Formula, Space group, System, Theory, Remark, Result
SiC, F-43m, "interstitial C at the C core of the Lomer edge dislocation, Burgers vector 1/2⟨110⟩, line along ⟨110⟩, glide plane (001), core structure: 5/7 ring, one defect per 12.3 Å of line", DFT-r2SCAN, "this method missed its lab check in Si; may be much too strong, as the cell's other dislocations add to the shear; the crystal between the cell's cores is strongly sheared", "binding energy to the dislocation (positive if they attract, charge +1) 2.73 eV; binding energy to the dislocation (positive if they attract, charge +2) 2.68 eV; binding energy to the dislocation (positive if they attract, charge 0) 3.20 eV"
elemental silicon, "Fd-3m, no. 227", "interstitial S at the full screw dislocation core, Burgers vector 1/2⟨110⟩, line along ⟨110⟩, core structure: glide set, reconstructed with a double period, one defect per 15.4 Å of line", DFT-r2SCAN, this method missed its lab check, "binding energy to the dislocation (positive if they attract, charge 0) 2.94 eV"
gallium monoarsenide, "F-43m, no. 216", "C_Ga at the As core of the vacancy-type Frank partial, Burgers vector 1/3⟨111⟩, line along ⟨110⟩, fault plane (111), lowest core structure found, one defect per 16.0 Å of line", dielectric-dependent r2SCAN hybrid on r2SCAN geometries, "the same calculation in r2SCAN missed its lab check in Si; the clean core has a lower form, which was corrected for", "binding energy to the dislocation (positive if they attract, Fermi level at mid-gap, charge 0 at the core and +1 in the bulk) 1.34 eV"
gallium(III) antimonide, "F-43m, no. 216", "substitutional S on the Sb site at the Ga-core 30° Shockley partial, Burgers vector 1/6⟨112⟩, line along ⟨110⟩, glide plane (111), core structure: glide set, with its core atoms paired along the line, one defect per 17.3 Å of line", DFT-r2SCAN, "this method missed its lab check in Si; includes the potential of a charged line, which depends on the cell", "binding energy to the dislocation (positive if they attract, charge +1) 0.47 eV"